| Crystal | Space group | Case | Theory | Volume [A^3/atom] |
|---|---|---|---|---|
| SnPb2ZnO5 | P3m1, #156 | biaxially strained by +0.8% in the (0001) plane | rev-vdW-DF2 | 16.1 |